Task: estimate the r2SCAN+rVV10 result for an orthorhombic Nb2B3(010)/cubic Ta(110) stack.
Answer: work of separation 4.38 J/m², shortest distance across 2.68 Å and contact potential -0.774 eV